Simulation summary

BaSrTl4S4 (space group P2/m)
functional: N12
calculated band gap: 1.66 eV